Crystal; Space group; System; Method; Remark; Result
bare alpha-MoO₃(010); -; recoil ejection of O from the surface, O bonded to 2 Mo atoms of the slab and 1.95 Å lower than the highest atom, initial velocity along the outward normal, 1.29 nm² supercell, T = 0 K; HSE06 on r²SCAN geometries; not checked against measurements; frozen-geometry removal energy E_rem of neutral O 6.65 eV
3C-silicon carbide; -; C-B pair (C(Si)–B(Si)), most stable geometry for each charge state; HSE06; not checked against measurements; "relaxation volume of the defect with charge 0 -13.6 Å3; minimum dE_f/dε over defect orientations for biaxial tensile strain in the (001) plane, charge state 0 221 meV/%; (dE_f/dε_∥)_max over orientations, (001) biaxial strain, tension positive, q = 0 282 meV/%; minimum ∂E_form/∂ε over orientations, uniaxial tension along [110] with lateral relaxation, charge state 0 71 meV/%; dE_f/dε for uniaxial stress ∥ [110] (ε > 0 in tension, q = 0, max. over orientations) 179 meV/%"
a Si dangling bond (backed by three N) with added Br near the interface of SiO2 on Si3N4; -; 6.8 Å into the amorphous Si3N4 from interface 1; HSE06; "one site in one model; a metastable level; the glass itself may hold the carrier; a lower structure may be missing; this method missed its lab check"; trap energy ET − EV for the +1/0 transition, with respect to the a-Si₃N₄ valence band 0.41 eV
reaction Ru(C6H6)* → Ru(cyclo[CCHCHCHCHCH])* + H* on Ru(10-15); -; -; harmonic transition-state theory on RPBE//rev-vdW-DF2; "an adsorbate's ring lies on the surface, and has nearly left its metal; the barrier may be too low, as DFT didn't follow the whole path"; lg(k_rev/s⁻¹) at 300 °C, site-normalised, unit coverages 4.9
aqueous reaction Si(NH₂)F₂-NHSiH₃ + HF + H₃PO₄ (Si–N cleavage, silicon nitride cluster model); -; associative mechanism, 3 additional explicit waters, preformed etchant complex at 1 mol/L; r²SCAN-D4/SMD//B3LYP-D4; "this method missed its lab check; no saddle was found, so a constrained structure stands in for it; in ωB97M-V/SMD it lies below a neighboring minimum, so is no barrier from that side"; ΔG‡ of TS4 (Si–O bond scission) measured from the separated reactants at 25 °C -31.5 kJ/mol
amorphous InGaZnO₄; -; "Ga atom (with a share of the trapped electrons; neighbours O at 1.84, 1.91 and 1.91 Å; nearest metal In at 2.64 Å; 1.71 Å from the defect) at an O vacancy with one H 2.2 Å away (charge -1; as H on metal; the missing O was bonded to 1 In, 1 Ga and 1 Zn; the metals nearest to the vacant site are In at 1.6 Å, Ga at 1.7 Å, Zn at 2.5 Å, Zn at 2.7 Å and Ga at 3.7 Å)"; r2SCAN; "such values missed their lab check; a learned potential made the glass; metals trap two of the electrons, and in HSE06 such forms are almost never as stable as charge +1"; "⁷¹Ga NMR quadrupolar coupling parameter C_Q -12.9 MHz; quadrupole asymmetry parameter η 0.68"
cristobalite-like GeSe2; I-42d; I on Se's site; DD-RSH-CAM; this method missed its lab check; "charge-state transition level (+/-) referenced to the VBM 1.72 eV; charge-state transition level (+/-) under the CBM 1.13 eV"
Mo(NH₃)Br₃(ad) → Mo(HBr)(NH₂)Br₂(ad) step on the Mo/N termination of β-Mo₂N(001); -; -; harmonic transition-state theory on optB88-vdW//rev-vdW-DF2; "the same calculation in rev-vdW-DF2 missed its lab check on barriers; the barrier may be too low, as DFT didn't follow the whole path; the barrier may be far too high, as the path may not begin at the reactant's lowest pose"; "lg(k_fwd/s⁻¹) at 200 °C -7.6; lg(k_fwd/s⁻¹) at 300 °C -4.0; lg(k_fwd/s⁻¹) at 400 °C -1.4; log10 of the reverse rate coefficient in s⁻¹ at 300 °C 6.3"
a-Si₃N₄ (4.3 F nm⁻², 4.3 NH nm⁻²); -; etch step (*N)2(*NH)SiF + HF(g) + HF(g) → (*N)(*NH)SiF2 + *NH + HF(g) (HF breaking the Si-N back bond (to *N), with a second HF as the proton's relay), 1.16 nm² slab cell, reaction at the Si with starting bonds of 1.59 Å to F and 1.69, 1.80 and 1.84 Å to N, of which the 1.80 Å one is cleaved; transition-state theory on HSE06-D3(BJ)//r²SCAN+rVV10; "r2SCAN+rVV10 missed its lab check on barriers; its edge-sharing tetrahedra may be unusually reactive; one patch of a glass that a learned potential made; one site of one small amorphous model; the surface is metastable, as it has a lower form"; "log₁₀ of the surface reaction rate constant k (s⁻¹) from the adsorbed state at 25 °C -11.5; log₁₀ of the surface reaction rate constant k (s⁻¹) from the adsorbed state at 250 °C -1.7; log₁₀ of the surface reaction rate constant k (s⁻¹) from the adsorbed state at 600 °C 3.5"
clean Si(001)-(2×1) surface; -; band of the twist of GeH2 bonded to two Ge (one mode per cell) at the reacting site after the step Ge2H6(g) → Ge2H5* + H* (at neighbouring atoms of two dimers in one row (bare Si and bare Ge)), slab model with a cell area of 2.4 nm²; r²SCAN+rVV10; "not checked against measurements; the product may have lower forms"; infrared intensity per cell for polarization perpendicular to the surface 4.6 km/mol
Mo₃Si (trimolybdenum silicide); Pm3̄n; substitutional Cd on the Si site, chemical potentials bounded by the elemental phases or spontaneous vacancy formation, competing compounds not considered; r2SCAN; not checked against measurements; "heat of solution of bulk cadmium at the Mo-rich limit 1.37 eV; heat of solution of bulk cadmium at the Si-rich limit 2.69 eV"
I* on Al-terminated Ni₂Al₃(101̄1) (* = surface-bound atom); -; -; RPBE//rev-vdW-DF2; the same calculation in rev-vdW-DF2 missed its lab check on binding energies; "free energy of adsorption with harmonic vibrational contributions at 200 °C and 10 Pa -1.97 eV; free energy of adsorption with harmonic vibrational contributions at 300 °C and 10 Pa -1.76 eV; free energy of adsorption with harmonic vibrational contributions at 400 °C and 10 Pa -1.56 eV"